Computed values

1. Cr3S4-type FeS₄Ti₂ in C2/m, No. 12: r2SCAN density 3.92 g/cm³, energy above competing phases 2 meV/atom, cohesive energy 5.02 eV/atom, states at Fermi level 0.39 per eV per atom; vs expt.: density 3.95 g/cm³ (heideite)